{"formula": "iridium diselenide (IrSe2)", "sg": "Pnma, orthorhombic", "xc": "HSE06", "calculated Eg (direct) [eV]": 1.01, "calculated Eg (with SOC) [eV]": 0.68, "calculated SOC-corrected minimum direct gap [eV]": 0.97, "lab value": "optical gap 1.0 eV (300 K, direct, approximate)"}